Simulation summary

cubic Co$_{3}$O$_{4}$ / r2SCAN0 / calculated direct gap E$_{g}$^dir: 4.78 eV